Calculated properties

1. the coincidence interface of Al(111) with N-terminated TiN(111), matched at 13:12 surface cells, rotated by 16.1°, TiN strained by -1.7% and -1.7%: r²SCAN (remark: an idealized interface; the clean interface may be only metastable) nearest-neighbour Al–N distance across the interface 1.94 Å, nearest-neighbour Al–Ti distance across the interface 2.93 Å